DFT results

With r²SCAN ΔSCF on r²SCAN+rVV10 geometries, we obtain for a C atom (in C2H6NSi; bonded to 2 H, N and Si) of the adsorbed product of the step O-SiH(NMe2)2* → O-SiH(NMeCH2)* + HNMe2 (earlier: SiH(NMe2)3 binds at O-H and loses NMe2 as HNMe2) on α-cristobalite SiO<sub>2</sub> (101) with silanol number α<sub>OH</sub> = 4.9 nm⁻² (single silanols) (θ = 0.61 nm⁻²) (remark: not checked against measurements; the product may have lower forms) a core-level C 1s binding-energy shift (relative to C bonded to 3 H and N in gaseous SiH(NMe2)3) of -0.41 eV, an initial-state part of the C 1s shift (relative to C bonded to 3 H and N in gaseous SiH(NMe2)3) of 0.72 eV and a final-state (screening) part of the C 1s shift (relative to C bonded to 3 H and N in gaseous SiH(NMe2)3) of -1.13 eV.
Calculations on off-center substitutional Cl at the Al site in Al<sub>3</sub>Pt<sub>2</sub> (P-3m1) (2d Wyckoff site of Al) with DFT (r2SCAN) (remark: not checked against measurements) yield a formation energy relative to that of Cl's most stable site (extreme Pt-rich limit, where a native defect costs no energy) of 0.00 eV, a formation energy relative to that of Cl's most stable site (extreme Al-rich limit, where a native defect costs no energy) of 3.77 eV and a formation energy relative to that of Cl's most stable site (chemical potentials midway between their two extremes) of 1.61 eV.
Calculations on SiFI2* on Si-terminated t-WSi2(112) with rev-vdW-DF2 (remark: the surface itself rearranges; some starts fell apart, so it may be short-lived) yield a shortest bond from adsorbate Si to surface W of 2.45 Å, a shortest bond from adsorbate Si to surface Si of 2.79 Å, a shortest bond from adsorbate I to surface Si of 2.72 Å, a F-Si bond length within the adsorbate of 1.62 Å and a longest Si-I bond length within the adsorbate of 2.73 Å.
Calculations on a Ga atom (bonded to 4 O; 3.45 Å from the defect) at interstitial H (charge -1; as a hydroxyl; nearest metals Ga at 2.4 Å, In at 2.6 Å, In at 2.7 Å, In at 3.2 Å and In at 3.2 Å) in amorphous In-Ga-Zn-O (In:Ga:Zn = 2:2:1) with HSE06 on r²SCAN geometries (remark: such values missed their lab check; a learned potential made the glass; metals trap two of the electrons, and in HSE06 such forms are almost never as stable as charge +1; includes a lasting rearrangement of the glass) yield a quadrupole coupling C_Q of ⁷¹Ga of -18.8 MHz.
With ωB97M-V//ωB97X-D3(BJ), we obtain for the gas-phase ion-pair formation e⁻ + ZnCl2(thf) → ZnCl2⁻ + THF⁺ + e⁻ (thf: tetrahydrofuran) (remark: not checked against measurements) a thermochemical threshold energy at 0 K of 8.92 eV.
Calculations on the first intermediate in the aqueous cleavage of the Si-N bond of Si(OSiH3)(NH2)2-NHSiH3 (a cluster model of silicon oxynitride) by water (3 further explicit waters, in pure water, associative path; at this point: adduct) with ωB97M-V/SMD//B3LYP-D4 yield a Si-N Wiberg bond order (bond to the leaving group) of 0.76, an intrinsic atomic orbital charge on the central Si of 1.76 e and an intrinsic atomic orbital charge on the leaving N of -1.18 e.
With r²SCAN+rVV10, we obtain for polar orthorhombic HfO<sub>2</sub> (S.G. 29, Pca21), 4.69% O site vacancies, uncompensated (relaxed lattice, Hf<sub>32</sub>O<sub>61</sub> simulation cell) (remark: not checked against measurements) a Hill bulk modulus of 214 GPa and a Hill shear modulus of 117 GPa.
With one-shot HSE06 on r²SCAN+rVV10 orbitals and geometries, we obtain for an unsupported 6-cation-layer (100) slab cleaved from ferroelectric o-Hf<sub>0.5</sub>Zr<sub>0.5</sub>O<sub>2</sub> (Pca21) (polar c axis, alternating Hf and Zr planes, 1×2 supercell, clean surfaces) (remark: not checked against measurements) a surface energy (mean of both faces) of 1.45 J/m2, an energy relative to the bulk monoclinic (P21/c) phase of 451.2 meV per cation and an energy of the crystal that it was cut from relative to the bulk monoclinic (P21/c) phase of 66.1 meV per cation.
Calculations on the etch step (*Si)(*SiH)2SiF + HF(g) → (*SiH)2SiF2 + *SiH (HF breaking the Si-Si back bond) on Si(110) with a monolayer of H (one on each outermost Si atom) (cell area 1.25 nm²) with r²SCAN+rVV10 yield a Si-F distance at the transition state (a bond that the reaction forms) of 1.99 Å, a Si-H distance at the transition state (a bond that the reaction forms) of 2.01 Å, a F-H distance at the transition state (a bond that the reaction breaks) of 1.01 Å, a Si-Si distance at the transition state (a bond that the reaction breaks) of 2.90 Å and a lower bound on the transition state's imaginary frequency of 292 cm-1.
With hybrid DFT (HSE06), we obtain for Al on N's site in wurtzite AlN (P63mc) (charge -1, spin 1/2, about Cs symmetry, nucleus: Al with 3 N at 1.91 to 1.92 Å and 1 Al at 2.27 Å, 2.27 Å from the atom with the most spin) (remark: the isotropic part lacks core polarization) an isotropic ²⁷Al hyperfine coupling a of -24.2 MHz and an axial ²⁷Al hyperfine coupling b (A∥ = a + 2b) of -1.10 MHz.
Calculations on an In atom (bonded to 5 O; 3.99 Å from the defect) (the higher in coupling of 2 such) at an O vacancy (charge +2; the missing O was bonded to 2 In, 1 Ga and 1 Zn; nearest metals Ga at 2.1 Å, In at 2.3 Å, Zn at 2.5 Å, In at 2.7 Å and Ga at 3.6 Å) in amorphous In-Ga-Zn oxide (In:Ga:Zn = 1:3:2) with DFT (r2SCAN) (remark: such values missed their lab check, which had only other elements; a learned potential made the glass; includes a lasting rearrangement of the glass) yield a quadrupole coupling C_Q of ¹¹⁵In of 351 MHz and a field-gradient asymmetry η of 0.57.
Calculations on the NiSi<sub>2</sub>(111) slab with one Rh atom substituted at the Ni site 0.7 Å below its Si-terminated surface with r²SCAN+rVV10 on rescaled rev-vdW-DF2 geometries (remark: the same calculation in rev-vdW-DF2 missed its lab check on pure metals) yield a substitution energy (Rh taken from solid Rh, Ni returned to ferromagnetic solid Ni) of -0.49 eV and a segregation energy (from the like site 3.8 Å deep, negative if this site is favored) of 0.12 eV.
Calculations on gaseous Ru(iPr-fmd)2 (iPr-fmd: N,N'-diisopropylformamidinato) with PBE0-D3(BJ) yield a Ru-N distance (centre to ligand) of 2.078 Å, an intrinsic atomic orbital charge on the central Ru of 0.68 e and a Bader charge on the central Ru of 0.98 e.
With r²SCAN+rVV10, we obtain for the reaction Al(acac)3* → Al(acac)3(g) at the added Al atom (originally bonded to 5 F) on α-AlF<sub>3</sub>(01-12) with an added AlF<sub>3</sub> monomer (1.92 nm² supercell) (remark: not checked against measurements; a state may be metastable; crowded by its periodic images) a desorption energy of the etch product of 3.86 eV.
With PBEsol on HSE06 geometries, we obtain for a lanthanum dopant on a hafnium site (La<sub>Hf</sub>) in baddeleyite-type HfO<sub>2</sub> (charge +2, spin 3/2, about C1 symmetry, nucleus: Hf with 7 O at 2.05 to 2.18 Å, 7.05 Å from the atom with the most spin) (remark: a lower, rearranged state exists) a net spin on the atom (in its Voronoi cell) of -0.014 electrons.
Calculations on the removal of one surface atom as AlH3(g) on initially clean Al(110) after adsorption of 26.7 H atoms per nm² (0.90 nm² supercell) with RPBE//r²SCAN+rVV10 (remark: not checked against measurements; a rebuilt layer, which a real surface needn't reach; an upper bound) yield a removal energy (at the easiest site found, with any ligands taken from the surface) of 1.41 eV.